First-principles data

interstitial H near the interface of amorphous Al2O3 on β-Ga2O3(-201), 1.2 Å inside a-Al2O3 from interface 2, coordinated by 1 O (q = +1) or 1 Ga (q = -1) | TASK (remark: one site in one model; shallow levels aren't counted) | stable charge with the Fermi level at the VBM of β-Ga2O3 1 e | stable charge with the Fermi level at the CBM of β-Ga2O3 -1 e